[GGA-PBEsol] monoclinic GeSi2N4 (space group No. 6), neutral N vacancy (site 8 of 8), calculated in a cell of 28 atoms (remark: doubtful): total spin magnetic moment of the cell = 0.372 Bohr magnetons, largest atomic spin magnetic moment = 0.049 Bohr magnetons
[HSEsol] triclinic TiMnSe3 (space group No. 1), neutral Ti vacancy, calculated in a cell of 30 atoms: total spin magnetic moment of the cell = 0.990 Bohr magnetons, largest atomic spin magnetic moment = 4.150 Bohr magnetons